## rhombohedral samarium rhodium germanide (Sm<sub>2</sub>Rh<sub>3</sub>Ge) [#166]
r2SCAN results
Sm 5d PDOS per atom integrated over occupied states: 2.1
normalized first moment of the occupied Sm 5d projected density of states about E<sub>F</sub>: -2.72 eV
Rh 4d PDOS per atom integrated over occupied states: 8.4
normalized first moment of the occupied Rh 4d projected density of states about E<sub>F</sub>: -2.56 eV
Ge 4s PDOS per atom integrated over occupied states: 1.3
normalized first moment of the occupied Ge 4s projected density of states about E<sub>F</sub>: -9.64 eV

## rhombohedral Cs<sub>3</sub>Pu<sub>3</sub>SbS<sub>8</sub> [#166]
r2SCAN+rVV10 results
Cs 5p PDOS per atom integrated over occupied states: 6.0
normalized first moment of the occupied Cs 5p projected density of states about E<sub>F</sub>: -9.20 eV
Pu 6d PDOS per atom integrated over occupied states: 2.1
Pu 5f PDOS per atom integrated over occupied states: 5.2
normalized first moment of the occupied Pu 5f projected density of states about E<sub>F</sub>: -1.28 eV
Sb 5s PDOS per atom integrated over occupied states: 1.9

## Ac2NiMnO6 [C2/m]
r2SCAN+U results
Ni 3d PDOS per atom integrated over occupied states: 8.1
centre of gravity of the occupied Ni 3d states with respect to the top of the valence band: -3.02 eV
Mn 3d PDOS per atom integrated over occupied states: 4.8
centre of gravity of the occupied Mn 3d states with respect to the top of the valence band: -4.05 eV
Ac 6d PDOS per atom integrated over occupied states: 1.0
centre of gravity of the occupied Ac 6d states with respect to the top of the valence band: -3.05 eV

## monoclinic intermetallic ScPd<sub>2</sub>Cu<sub>3</sub> [#15]
r2SCAN results
Sc 3d PDOS per atom integrated over occupied states: 1.8
normalized first moment of the occupied Sc 3d projected density of states about E<sub>F</sub>: -2.79 eV
Pd 4d PDOS per atom integrated over occupied states: 9.4
normalized first moment of the occupied Pd 4d projected density of states about E<sub>F</sub>: -3.21 eV
Cu 3d PDOS per atom integrated over occupied states: 9.8
normalized first moment of the occupied Cu 3d projected density of states about E<sub>F</sub>: -2.83 eV

## cubic rubidium barium bromide (Rb<sub>6</sub>BaBr<sub>8</sub>) [#225]
r2SCAN+rVV10 results
Rb 4p PDOS per atom integrated over occupied states: 6.0
centre of gravity of the occupied Rb 4p states with respect to the top of the valence band: -8.68 eV
Ba 5p PDOS per atom integrated over occupied states: 6.0
centre of gravity of the occupied Ba 5p states with respect to the top of the valence band: -10.51 eV
Br 4p PDOS per atom integrated over occupied states: 5.8
centre of gravity of the occupied Br 4p states with respect to the top of the valence band: -0.39 eV

## ScHfPtZn [F-43m]
r2SCAN results
Sc 3d PDOS per atom integrated over occupied states: 1.9
normalized first moment of the occupied Sc 3d projected density of states about E<sub>F</sub>: -2.58 eV
Hf 5d PDOS per atom integrated over occupied states: 3.3
normalized first moment of the occupied Hf 5d projected density of states about E<sub>F</sub>: -2.66 eV
Pt 5d PDOS per atom integrated over occupied states: 8.9
normalized first moment of the occupied Pt 5d projected density of states about E<sub>F</sub>: -4.15 eV

## monoclinic scandium hafnium nitride (ScHf<sub>6</sub>N) [#15]
r2SCAN results
Sc 3d PDOS per atom integrated over occupied states: 1.8
normalized first moment of the occupied Sc 3d projected density of states about E<sub>F</sub>: -1.18 eV
Hf 5d PDOS per atom integrated over occupied states: 2.9
normalized first moment of the occupied Hf 5d projected density of states about E<sub>F</sub>: -1.54 eV
N 2p PDOS per atom integrated over occupied states: 4.1
normalized first moment of the occupied N 2p projected density of states about E<sub>F</sub>: -5.15 eV

## ThI3Cl [C2/m]
r2SCAN+rVV10 results
Th 6d PDOS per atom integrated over occupied states: 2.2
Th 5f PDOS per atom integrated over occupied states: 0.6
centre of gravity of the occupied Th 5f states with respect to the top of the valence band: -1.60 eV
I 5p PDOS per atom integrated over occupied states: 5.2
centre of gravity of the occupied I 5p states with respect to the top of the valence band: -1.50 eV
Cl 3p PDOS per atom integrated over occupied states: 5.3

## cubic intermetallic Pt<sub>3</sub>Au [#221]
r2SCAN results
Pt 5d PDOS per atom integrated over occupied states: 9.0
normalized first moment of the occupied Pt 5d projected density of states about E<sub>F</sub>: -3.03 eV
Au 5d PDOS per atom integrated over occupied states: 9.6
normalized first moment of the occupied Au 5d projected density of states about E<sub>F</sub>: -4.36 eV

## HfTiN2 [P63/mmc]
r2SCAN results
Hf 5d PDOS per atom integrated over occupied states: 2.3
normalized first moment of the occupied Hf 5d projected density of states about E<sub>F</sub>: -5.48 eV
Ti 3d PDOS per atom integrated over occupied states: 2.6
normalized first moment of the occupied Ti 3d projected density of states about E<sub>F</sub>: -3.13 eV
N 2p PDOS per atom integrated over occupied states: 4.1
normalized first moment of the occupied N 2p projected density of states about E<sub>F</sub>: -5.56 eV

## MnSbF2 [R-3m]
r2SCAN+U+rVV10 results
Mn 3d PDOS per atom integrated over occupied states: 5.1
normalized first moment of the occupied Mn 3d projected density of states about E<sub>F</sub>: -4.31 eV
Sb 5s PDOS per atom integrated over occupied states: 1.9
normalized first moment of the occupied Sb 5s projected density of states about E<sub>F</sub>: -8.87 eV
Sb 5p PDOS per atom integrated over occupied states: 3.1
normalized first moment of the occupied Sb 5p projected density of states about E<sub>F</sub>: -2.40 eV

## SrCaPt2 [P-6m2]
r2SCAN results
Pt 5d PDOS per atom integrated over occupied states: 9.4
normalized first moment of the occupied Pt 5d projected density of states about E<sub>F</sub>: -2.80 eV

## rhombohedral intermetallic SrCuAu<sub>2</sub> [#166]
r2SCAN results
Cu 3d PDOS per atom integrated over occupied states: 9.8
normalized first moment of the occupied Cu 3d projected density of states about E<sub>F</sub>: -2.41 eV
Au 5d PDOS per atom integrated over occupied states: 9.8
normalized first moment of the occupied Au 5d projected density of states about E<sub>F</sub>: -4.65 eV

## HfTiCo2Cu2Al2 [P-4m2]
r2SCAN results
Hf 5d PDOS per atom integrated over occupied states: 3.4
normalized first moment of the occupied Hf 5d projected density of states about E<sub>F</sub>: -2.87 eV
Ti 3d PDOS per atom integrated over occupied states: 3.0
normalized first moment of the occupied Ti 3d projected density of states about E<sub>F</sub>: -2.17 eV
Co 3d PDOS per atom integrated over occupied states: 7.8
normalized first moment of the occupied Co 3d projected density of states about E<sub>F</sub>: -2.31 eV

## tetragonal intermetallic ScZrRhAu [#99]
r2SCAN results
Sc 3d PDOS per atom integrated over occupied states: 1.8
normalized first moment of the occupied Sc 3d projected density of states about E<sub>F</sub>: -2.55 eV
Zr 4d PDOS per atom integrated over occupied states: 3.0
normalized first moment of the occupied Zr 4d projected density of states about E<sub>F</sub>: -2.33 eV
Rh 4d PDOS per atom integrated over occupied states: 8.3
normalized first moment of the occupied Rh 4d projected density of states about E<sub>F</sub>: -3.04 eV

## orthorhombic lanthanum nickel sulfide (La<sub>2</sub>NiS) [#63]
r2SCAN results
S 3p PDOS per atom integrated over occupied states: 4.5
normalized first moment of the occupied S 3p projected density of states about E<sub>F</sub>: -4.62 eV

## orthorhombic zirconium zinc germanide (ZrZn<sub>2</sub>Ge<sub>2</sub>) [#63]
r2SCAN results
Ge 4p PDOS per atom integrated over occupied states: 3.0
normalized first moment of the occupied Ge 4p projected density of states about E<sub>F</sub>: -3.71 eV

## tetragonal FeGeOTe [#129]
r2SCAN results
O 2p PDOS per atom integrated over occupied states: 5.2
normalized first moment of the occupied O 2p projected density of states about E<sub>F</sub>: -5.10 eV
Te 5s PDOS per atom integrated over occupied states: 1.8
normalized first moment of the occupied Te 5s projected density of states about E<sub>F</sub>: -11.71 eV
Te 5p PDOS per atom integrated over occupied states: 4.1
normalized first moment of the occupied Te 5p projected density of states about E<sub>F</sub>: -3.42 eV

## cubic ytterbium indium carbide (Yb<sub>3</sub>InC) [#221]
r2SCAN results
Yb 5d PDOS per atom integrated over occupied states: 1.7
Yb 4f PDOS per atom integrated over occupied states: 13.5
normalized first moment of the occupied Yb 4f projected density of states about E<sub>F</sub>: -0.68 eV
In 5s PDOS per atom integrated over occupied states: 1.0
normalized first moment of the occupied In 5s projected density of states about E<sub>F</sub>: -5.29 eV
In 5p PDOS per atom integrated over occupied states: 2.2

## tetragonal zirconium zinc antimonide (ZrZnSb<sub>2</sub>) [#123]
r2SCAN results
Zr 4d PDOS per atom integrated over occupied states: 3.4
normalized first moment of the occupied Zr 4d projected density of states about E<sub>F</sub>: -2.15 eV
Zn 3d PDOS per atom integrated over occupied states: 10
normalized first moment of the occupied Zn 3d projected density of states about E<sub>F</sub>: -7.52 eV
Sb 5s PDOS per atom integrated over occupied states: 1.7
normalized first moment of the occupied Sb 5s projected density of states about E<sub>F</sub>: -9.65 eV

## BaNi2V2O8 [R-3]
r2SCAN+U results
Ba 5p PDOS per atom integrated over occupied states: 5.9
centre of gravity of the occupied Ba 5p states with respect to the top of the valence band: -10.69 eV
Ni 3d PDOS per atom integrated over occupied states: 8.2
centre of gravity of the occupied Ni 3d states with respect to the top of the valence band: -2.40 eV
V 3d PDOS per atom integrated over occupied states: 2.9
centre of gravity of the occupied V 3d states with respect to the top of the valence band: -3.34 eV

## monoclinic Sr<sub>8</sub>RhSi<sub>2</sub>O<sub>14</sub> [#5]
r2SCAN results
Rh 4d PDOS per atom integrated over occupied states: 7.0
centre of gravity of the occupied Rh 4d states with respect to the top of the valence band: -3.16 eV
Si 3p PDOS per atom integrated over occupied states: 0.9
centre of gravity of the occupied Si 3p states with respect to the top of the valence band: -5.04 eV
O 2p PDOS per atom integrated over occupied states: 5.2
centre of gravity of the occupied O 2p states with respect to the top of the valence band: -3.08 eV

## orthorhombic intermetallic Sr<sub>5</sub>Pt<sub>2</sub>Au<sub>2</sub> [#64]
r2SCAN results
Pt 5d PDOS per atom integrated over occupied states: 9.5
normalized first moment of the occupied Pt 5d projected density of states about E<sub>F</sub>: -2.73 eV
Au 5d PDOS per atom integrated over occupied states: 9.9
normalized first moment of the occupied Au 5d projected density of states about E<sub>F</sub>: -4.71 eV

## triclinic nickel zinc silicide (Ni<sub>3</sub>ZnSi<sub>2</sub>) [#1]
r2SCAN results
Ni 3d PDOS per atom integrated over occupied states: 9.0
normalized first moment of the occupied Ni 3d projected density of states about E<sub>F</sub>: -2.76 eV
Zn 3d PDOS per atom integrated over occupied states: 9.9
normalized first moment of the occupied Zn 3d projected density of states about E<sub>F</sub>: -7.93 eV
Si 3p PDOS per atom integrated over occupied states: 3.1
normalized first moment of the occupied Si 3p projected density of states about E<sub>F</sub>: -5.33 eV

## trigonal Sr<sub>3</sub>Ga<sub>3</sub>Ge<sub>2</sub>SbO<sub>14</sub> [#150]
r2SCAN results
Ge 4p PDOS per atom integrated over occupied states: 1.0
centre of gravity of the occupied Ge 4p states with respect to the top of the valence band: -3.37 eV
Sb 5s PDOS per atom integrated over occupied states: 0.7
centre of gravity of the occupied Sb 5s states with respect to the top of the valence band: -7.31 eV
Sb 5p PDOS per atom integrated over occupied states: 1.1
centre of gravity of the occupied Sb 5p states with respect to the top of the valence band: -3.89 eV

## ThMgSn [I4/mmm]
r2SCAN results
Sn 5p PDOS per atom integrated over occupied states: 3.3
normalized first moment of the occupied Sn 5p projected density of states about E<sub>F</sub>: -2.40 eV

## monoclinic lithium lead yttrium sulfide (LiPbYS<sub>3</sub>) [#12]
r2SCAN results
Pb 6s PDOS per atom integrated over occupied states: 1.9
centre of gravity of the occupied Pb 6s states with respect to the top of the valence band: -6.86 eV
Pb 6p PDOS per atom integrated over occupied states: 1.4
Y 4d PDOS per atom integrated over occupied states: 1.8
S 3p PDOS per atom integrated over occupied states: 4.9
centre of gravity of the occupied S 3p states with respect to the top of the valence band: -2.10 eV

## Ca3Mg7Ag2 [R-3m]
r2SCAN results
Ag 4d PDOS per atom integrated over occupied states: 9.9
normalized first moment of the occupied Ag 4d projected density of states about E<sub>F</sub>: -5.20 eV

## monoclinic Co<sub>2</sub>TeO<sub>3</sub> [#15]
r2SCAN+U results
Co 3d PDOS per atom integrated over occupied states: 7.2
centre of gravity of the occupied Co 3d states with respect to the top of the valence band: -4.29 eV
Te 5s PDOS per atom integrated over occupied states: 1.6
centre of gravity of the occupied Te 5s states with respect to the top of the valence band: -11.08 eV
Te 5p PDOS per atom integrated over occupied states: 3.0
centre of gravity of the occupied Te 5p states with respect to the top of the valence band: -3.90 eV

## MgRuRhSb [F-43m]
r2SCAN results
Ru 4d PDOS per atom integrated over occupied states: 7.9
normalized first moment of the occupied Ru 4d projected density of states about E<sub>F</sub>: -2.68 eV
Rh 4d PDOS per atom integrated over occupied states: 8.7
normalized first moment of the occupied Rh 4d projected density of states about E<sub>F</sub>: -3.32 eV
Sb 5s PDOS per atom integrated over occupied states: 1.5
normalized first moment of the occupied Sb 5s projected density of states about E<sub>F</sub>: -11.54 eV

## orthorhombic BaFeSi<sub>4</sub>O<sub>10</sub> [#18]
r2SCAN+U results
O 2p PDOS per atom integrated over occupied states: 5.2
centre of gravity of the occupied O 2p states with respect to the top of the valence band: -4.53 eV

## Ba4OS3 [Pmm2]
r2SCAN+rVV10 results
Ba 5p PDOS per atom integrated over occupied states: 6.0
centre of gravity of the occupied Ba 5p states with respect to the top of the valence band: -11.52 eV
O 2p PDOS per atom integrated over occupied states: 5.4
centre of gravity of the occupied O 2p states with respect to the top of the valence band: -0.69 eV
S 3p PDOS per atom integrated over occupied states: 5.5
centre of gravity of the occupied S 3p states with respect to the top of the valence band: -0.88 eV